Computed values

At the PBEsol ΔSCF on r²SCAN+rVV10 geometries level, an O atom (bonded to C, and to Hf of the surface; O-C 1.17 Å, O-surface Hf 2.41 Å; one of 2 alike) of intact adsorbed W(CO)6 on bare monoclinic HfO2(-111) (coverage 0.76 per nm²) (remark: its lab check passed, but had no case like this) shows an O 1s core ionization energy (relative to the vacuum level of the surface with no adsorbate, calibrated using one experimental peak) of 538.28 eV and a binding energy offset of the oxygen 1s photoemission peak from the substrate's own peak of 2.63 eV.
According to r²SCAN ΔSCF on r²SCAN+rVV10 geometries, a surface O atom (bonded to H and Si, and to Ga of the adsorbate; donating an H bond to O; level with the adsorbate-free surface's top heavy atom) beside intact adsorbed Ga(iPr)3 on α-cristobalite SiO2(101) with 4.9 single silanols per nm² (coverage 0.61 per nm²) (remark: its lab check passed, but had no case like this) has an O 1s core ionization energy (relative to the vacuum level of the surface with no adsorbate, calibrated using one experimental peak) of 538.69 eV, a binding energy offset of the oxygen 1s photoemission peak from the substrate's own peak of 0.71 eV, an O 1s BE shift from the substrate line (initial-state part only) of 0.68 eV and an O 1s XPS shift due to final-state effects, measured from the substrate's own peak of 0.03 eV.